At the DFT-r2SCAN level, Ga6AuY (No. 123) (remark: metallic, and in good metals electrons carry most of the heat) shows a Pugh ratio (K/G) of 5.25, a longitudinal elastic wave velocity (vl) of 3.73 km s⁻¹, a transverse elastic wave velocity vt of 1.45 km s⁻¹, a Debye sound velocity vD of 1.65 km s⁻¹, a θD of 184 K and a minimum lattice thermal conductivity κ_min of 0.52 W/m·K. According to DFT-r2SCAN, CePrN2 (R-3m) has a spectral reflectance R(λ) at 450 nm of 25 %, a spectral reflectance R(λ) at 550 nm of 23 %, a spectral reflectance R(λ) at 633 nm of 39 % and a spectral reflectance R(λ) at 650 nm of 39 %. At the DFT-r2SCAN level, YbSrSi4N7 (No. 186) shows an electron effective mass in the ab plane of 7.0 m0 and an electron mass parallel to the c-axis of 27 m0. At the r2SCAN + SOC level, WMoS4 (Cmm2) shows a VB spin splitting of 0.00 meV and a CB spin splitting of 67 meV. According to r2SCAN+U+rVV10 shifted to the HSE06 gap, TiCsGeI6 (No. 5) has an index of refraction at 589 nm for light polarized 3° from the c-axis of 2.19, a refractive index (589 nm, nearly ⊥ bc plane) of 2.63 and a refractive index along the b axis at 589 nm of 2.99. According to DFT-r2SCAN, Ga2CuIr2MnV2 (No. 115) has a logarithmic volume derivative of the magnetic moment of 1.13 and a modulus of hydrostatic compression of 201 GPa. According to DFT-HSE06, Sr3CeFe2O9 (P-3m1) has a theoretical bandgap energy of 0.00 eV. According to DFT-r2SCAN, RuScGe (No. 62) has a lightness in the CIE L*a*b* color space of 76, an a* of -1, a colour coordinate b* of 3 and a C* of 3. At the r2SCAN+rVV10 level, antimony trisulfide (No. 12) shows a C11 of 21.1 GPa, a C12 of 8.0 GPa, a C13 of 12.3 GPa, a C22 of 75.6 GPa, a C23 of 18.9 GPa and a C33 of 30.0 GPa. According to DFT-HSE06, IrRhSb6 (No. 12) has a theoretical bandgap energy of 0.22 eV. At the DFT-r2SCAN level, MnSi4P4 (No. 1) shows a ⟨V_Bader⟩(Mn) of 11.6 Å3, a ⟨V_Bader⟩(Si) of 11.2 Å3 and a ⟨V_Bader⟩(P) of 22.7 Å3. At the r2SCAN+U level, ScNi2AsO6 (No. 146) shows a Pugh ratio (K/G) of 1.98, a longitudinal elastic wave velocity (vl) of 7.88 km s⁻¹, a transverse elastic wave velocity vt of 4.33 km s⁻¹, a Debye sound velocity vD of 4.82 km s⁻¹, a θD of 664 K and a minimum lattice thermal conductivity κ_min of 2.0 W/m·K. According to r2SCAN+U, FeSrNaF6 (No. 19) has a c-axis hole mass mh,c of 22 m0 and a mh* along b of 28 m0. At the DFT-r2SCAN level, Ru12Th11C18 (No. 217) shows a real part of the relative permittivity at 633 nm of 4.0 and an ε″(633 nm) of 20. At the r2SCAN+rVV10 level, TaNa5S4Br2 (No. 38) shows a mh* along b of 0.57 m0, a c-axis hole mass mh,c of 3.0 m0 and a hole effective mass along the a axis of 32 m0. According to r2SCAN+rVV10 shifted to the HSE06 gap, AgHIBr (No. 160) has a refractive index at 589 nm (E ⊥ c) of 1.96 and a refractive index along the c axis at 589 nm of 2.14. According to DFT-r2SCAN, KTP-type rubidium titanyl phosphate has a c-axis hole mass mh,c of 5.5 m0, a hole effective mass along the a axis of 11 m0 and a mh* along b of 14 m0. According to DFT-r2SCAN, Sc4SeS4 (No. 12) has a Sc 3d orbital occupancy per atom of 1.8, a Se 4p orbital occupancy per atom of 4.8, a centre of gravity of the occupied Se 4p states with respect to the Fermi energy of -5.10 eV, a S 3p orbital occupancy per atom of 4.8 and a centre of gravity of the occupied S 3p states with respect to the Fermi energy of -4.57 eV. At the DFT-r2SCAN level, Sc4As2PS (No. 10) shows a modulus of elasticity in shear of 68.3 GPa, a Young's modulus E of 166 GPa, a Poisson's ratio ν of 0.22, a density of 4.21 g cm⁻³, a modulus of hydrostatic compression of 97.7 GPa and a universal anisotropy of 0.30. At the DFT-r2SCAN level, Pd3Cu12Au (P4/mmm) shows a bare Drude plasma energy of 6.68 eV, a smallest principal value of unscreened ħω_p of 6.53 eV, a Q_LSP (−ε′/ε″) at 633 nm of 0.83, a solar absorptivity of the opaque material of 29 %, a light transmittance τv of a 10 nm layer of 31 % and a hyperbolic bandwidth of 0.00 eV. According to DFT-r2SCAN, C10H13N3O7 (No. 4) has a band gap Eg neglecting spin-orbit coupling (r2SCAN) of 2.53 eV. According to r2SCAN+rVV10, Pd2AuBr6 (C2/m) has a theoretical bandgap energy of 0.21 eV. At the DFT-HSE06 level, LiYSn (Pnma) shows a theoretical bandgap energy of 0.00 eV. According to r2SCAN+rVV10, Zr7Cs2CBr18 (No. 148) has a shortest Zr–C bond length of 2.28 angstrom, a shortest Zr–Br bond length of 2.68 angstrom and a shortest Cs–Br bond length of 3.75 angstrom.